Computed values

When hexagonal MoS$_{2}$ in No. 194 (polytype 2H, tensile axis [0001], other σ$_{ij}$ = 0) is calculated with optB88-vdW (remark: the same calculation in r2SCAN+rVV10 missed its lab check), the tensile σ$_{ideal}$ (first true-stress peak) is 1.90 GPa. We ran RPBE on cubic CoAl in No. 221 (constant hydrostatic P = 4 GPa, tension ∥ [111], other σ$_{ij}$ relaxed, σ and ε referenced to the state under P alone) (remark: not checked against measurements) and found that its tensile σ$_{ideal}$ (first true-stress peak) is 28.6 GPa and its engineering strain corresponding to the ideal tensile strength is 25 %. We ran r²SCAN on cubic Al$_{3}$Sc in No. 221 (L12 phase, under P = −2 GPa, tensile loading along [111], remaining stress components relaxed, stress and strain referred to the hydrostatic state) (remark: not checked against measurements) and found that its tensile σ$_{ideal}$ (first true-stress peak) is 14.2 GPa and its engineering strain corresponding to the ideal tensile strength is 17.5 %. We ran r²SCAN on hexagonal InP in No. 186 (wurtzite phase, under uniaxial tensile stress in the [10$\bar{1}$0] direction) (remark: this method missed its lab check) and found that its tensile σ$_{ideal}$ (first true-stress peak) is 12.3 GPa and its σ$_{ideal}$/E is 0.132. When B_i at the Σ5 (310)[001] STGB in fcc Cu (coverage of 1 B per 0.20 nm² of grain boundary, strained in tension perpendicular to the boundary at 0 K without Poisson contraction, 40-site bicrystal supercell with a smallest lateral dimension of 3.6 Å and boundaries separated by 12 Å) is calculated with r²SCAN (remark: not checked against measurements; usually a few % past an instability), the peak normal stress σ$_{max}$ in an ab initio tensile test is 18.9 GPa. When cubic NaCl in No. 225 (under [110] uniaxial tensile stress) is calculated with GGA-PBEsol (remark: the same calculation in r2SCAN missed its lab check; in r2SCAN an instability sets in before the peak), the tensile σ$_{ideal}$ (first true-stress peak) is 5.23 GPa. We ran RPBE on an ordered alloy with Se substituting for 1 of 16 W atoms in W in No. 229 (uncharged W$_{15}$Se ordered cell, symmetry Pm-3m, pulled along [100] under uniaxial stress) (remark: not checked against measurements; earlier instabilities weren't tested) and found that its tensile σ$_{ideal}$ (first true-stress peak) is 22.9 GPa, its engineering strain corresponding to the ideal tensile strength is 14 % and its change in ideal tensile strength relative to the pure host is -16.4 %. We ran r²SCAN on an ordered alloy with Se substituting for 1 of 16 Ge atoms in Ge in No. 227 (F$\bar{4}$3m Ge$_{15}$Se cell, zero net charge, [111] tensile loading, transverse and shear stresses relaxed) (remark: not checked against measurements; earlier instabilities weren't tested) and found that its tensile σ$_{ideal}$ (first true-stress peak) is 10.2 GPa, its engineering strain corresponding to the ideal tensile strength is 17.5 % and its change in ideal tensile strength relative to the pure host is -29.7 %.